1. 180° ferroelectric domain wall parallel to (010) in the polar orthorhombic (Pca2_1) phase of ZrO2, same tetragonal pattern in both domains, half-unit-cell polar-layer offset, 0% strain along a and +3% along b, both perpendicular to the polarization: LDA on r²SCAN+rVV10 geometries (remark: not checked against measurements) wall energy 244.9 mJ/m², barrier for the whole wall to move one step (with oxygen staying in its cation tetrahedron) 46.5 mJ/m²
2. gaseous AuCl(PH3), name: chloro(phosphine)gold: ωB97M-V without VV10//ωB97X-D3(BJ) (remark: not checked against measurements) mean static electronic polarizability 11.1 Å³
3. ferroelectric o-phase (Pca21) Hf0.5Zr0.5O2 (001) layer between two grounded W (110) contacts, 8-cation-layer monodomain film, cation-ordered, sharp interfaces, bcc W electrodes strained to the film lattice, 1/2 excess N per terminal cation at the top interface, P referenced to cubic fluorite and directed away from the top electrode: PBEsol with a finer k-mesh on r²SCAN+rVV10 geometries (remark: the same calculation in HSE06 missed its lab check) electron barrier (interface that the polarization points away from) 1.54 eV, electron barrier (interface that the polarization points toward) 1.64 eV, hole barrier (interface that the polarization points away from) 2.52 eV, hole barrier (interface that the polarization points toward) 2.41 eV
4. an isolated pair of neutral O and Ir atoms, lowest electronic state found, relative to the separate atoms: scalar-relativistic ωB97M-V (remark: not checked against measurements; lacks spin-orbit coupling, which matters here) interaction energy (1.4 Å apart) -1.452 eV, interaction energy (1.5 Å apart) -3.529 eV
5. decomposition of the WO adsorbate to W and O adatoms on silicon-terminated tetragonal WSi2(112): rev-vdW-DF2 (remark: this method puts whole depositions too far uphill; the surface itself rearranges) reaction energy (each species adsorbed separately) 0.91 eV
6. amorphous InGaZnO_x (In/Ga/Zn molar ratio 1/4/1), Ga atom (bonded to 5 O; 3.45 Å from the defect) at an O vacancy (charge +2; the missing O was bonded to 1 In and 2 Ga; nearest metals In at 2.2 Å, Ga at 2.7 Å, Ga at 2.8 Å, In at 3.3 Å and Ga at 3.5 Å): DFT (r2SCAN) (remark: not checked against measurements; a learned potential made the glass; without the cell's charged background, about 0.2 eV higher per unit of positive charge; with the core hole its sign may differ) initial-state Ga 1s binding-energy shift (relative to its element's mean in the defect-free film) -0.41 eV, initial-state Ga 1s binding-energy shift (relative to the same atom without the defect) 0.07 eV
7. α-Al2O3 [R-3c], Al-site P, neutral defect, directionally averaged: r²SCAN + T-matrix and Boltzmann transport (remark: this method missed its lab check) threshold defect concentration (lowering the lattice thermal conductivity at 300 K by 10%) 3.9e+19 cm⁻³, threshold defect concentration (lowering the lattice thermal conductivity at 300 K by 50%) 7.2e+20 cm⁻³
8. Mo(110) with half a monolayer of O adsorbed at three-fold hollows in a (2×1) pattern, surface Mo atom (bonded to O and 10 Mo, and to Cl of the adsorbate; 1.1 Å below the adsorbate-free surface's top heavy atom; one of 2 alike) beside reacted Si(nPr)Cl3 (split into C3H7Cl2Si (on O) and Cl (on Mo)), surface concentration Γ = 0.89 nm⁻²: r²SCAN ΔSCF on r²SCAN+rVV10 geometries (remark: its lab check passed, but had no case like this; other products may be lower) core-level Mo 3d5/2 binding energy (from the Fermi level, calibrated to one measured line) 228.10 eV, core-level Mo 3d5/2 binding-energy shift (relative to the substrate's own line) 0.21 eV, initial-state part of the Mo 3d5/2 shift (relative to the substrate's own line) 0.36 eV, final-state (screening) part of the Mo 3d5/2 shift (relative to the substrate's own line) -0.15 eV
9. a-InGaZnO4 cooled at a rate of 270 × 10¹² K/s, In atom (neighbours O at 2.04, 2.06, 2.08 and 2.14 Å; nearest metal Ga at 2.87 Å; 2.43 Å from the defect) at an O vacancy (charge +2; the missing O was bonded to 2 In and 1 Ga; nearest metals Ga at 1.9 Å, In at 2.4 Å, In at 2.6 Å, Ga at 3.5 Å and Ga at 3.5 Å): DFT (r2SCAN) (remark: not checked against measurements; a learned potential made the glass; without the cell's charged background, about 0.2 eV higher per unit of positive charge; with the core hole its sign may differ) initial-state In 1s binding-energy shift (relative to its element's mean in the defect-free film) 0.45 eV, initial-state In 1s binding-energy shift (relative to the same atom without the defect) 0.71 eV
10. a-HfO2 with an OH site density of 6.7 sites/nm², reaction O-H* + HfCp2Cl2 → O-Hf(C5H5)Cl2* + CpH (HfCp2Cl2 = dichlorobis(cyclopentadienyl)hafnium) at a full inhibitor layer of butanethiol (bound by BuSH + OH* → C4H9S* + H2O; 3.3 per nm²), less one molecule per cell,, surface cell area 1.19 nm²: ωB97M-V//r²SCAN+rVV10 (remark: not checked against measurements; from a constrained structure, not a true saddle; one patch of a glass that a learned potential made) transition-state energy (relative to the separated reactants) 0.28 eV, activation barrier (from the adsorbed state) 1.23 eV, shift of the transition-state energy by the inhibitor (inhibited less uninhibited surface, each at its best site) 0.94 eV
11. amorphous HfO2 between TiN(001) electrodes with 5.2 more O per nm², N atom (bonded to 1 N at 1.34 Å and 3 Ti at 1.95 to 2.03 Å; 2.7 Å from the defect's centre; in the electrode's outer plane) at interstitial O (2.3 Å into the electrode from the electrode's outer plane) in a stack: PBEsol ΔSCF on r²SCAN geometries (remark: atoms' shifts narrowly missed their lab check; one small model of the interface; the stack has a lower, rebuilt form; includes a wider rearrangement of the stack) core-level N 1s binding energy (from the Fermi level, calibrated to one measured line) 397.54 eV, core-level N 1s binding-energy shift (relative to the mean line inside the electrode without the defect) 0.04 eV, initial-state part of the N 1s shift (relative to the mean line inside the electrode without the defect) -0.24 eV, final-state (screening) part of the N 1s shift (relative to the mean line inside the electrode without the defect) 0.28 eV
12. P substituting for Si at the coincidence interface of Si-terminated CoSi2(111) with two sheets of graphene, interfacial area of 1.10 nm² per solute, 3:7 surface-cell matching, rotated 10.9°, strains of 0.1% and 0.1% applied to the graphene: r²SCAN+rVV10 (remark: not checked against measurements; an idealized interface, with no sites tried inside the graphene) free-surface segregation energy from a substitutional site in bulk CoSi2 (negative if bound) (solute on the CoSi2 fracture surface) -0.81 eV
13. an O vacancy near the interface of HfO2/SiO2 on Si(110), 1.6 Å into the amorphous SiO2 from interface 2, the first interface of SiO2 with HfO2, at a site bonded to 2 Si: hybrid DFT (HSE06) (remark: one site in one model; a metastable level; not converged with the cell's size; this method missed its lab check) transition level above valence band of Si (+2/+1) 0.51 eV, transition level below conduction band of Si (+2/+1) 0.62 eV, transition level above valence band of amorphous SiO2 (+2/+1) 4.16 eV, transition level below conduction band of amorphous SiO2 (+2/+1) 3.31 eV, transition level above valence band of amorphous HfO2 (+2/+1) 3.36 eV, transition level below conduction band of amorphous HfO2 (+2/+1) 2.20 eV
14. Si(CH3)3(N(CH3)2)* decomposition to Si(CH3)3* and N(CH3)2* over W(110): harmonic transition-state theory on RPBE//rev-vdW-DF2 (remark: only an estimate, as no saddle converged; the reactant is unbound in this method, so this means little) log10 of the forward rate constant in s⁻¹ (200 °C) 2.2, log10 of the forward rate constant in s⁻¹ (300 °C) 4.0, log10 of the forward rate constant in s⁻¹ (400 °C) 5.2
15. a-Al2O3/a-InGaZnO4 stack, Al atom (bonded to 5 O at 1.75 to 2.15 Å and 1 Cl at 2.26 Å; bonded to the added Cl; 2.9 Å into the amorphous Al2O3 from the interface) at an O vacancy with added Cl (charge +1; 5.2 Å into the amorphous Al2O3 from the interface) in a stack: PBEsol ΔSCF on HSE06 geometries (remark: atoms' shifts narrowly missed their lab check; one small model of the interface; the frozen core made Al's shifts 12% off in test molecules) core-level Al 2p binding-energy shift (relative to the mean line inside the amorphous Al2O3 without the defect) 0.69 eV, initial-state part of the Al 2p shift (relative to the mean line inside the amorphous Al2O3 without the defect) 0.86 eV, final-state (screening) part of the Al 2p shift (relative to the mean line inside the amorphous Al2O3 without the defect) -0.17 eV
16. transition state of the gas-phase oxidative addition Ir(EtCp) + CH3OH → IrH(CH3O)(EtCp), along the singlet reaction coordinate: ωB97X-D3(BJ) magnitude of the imaginary frequency 1105 cm-1, total Hirshfeld charge on the first reactant's atoms 0.01 e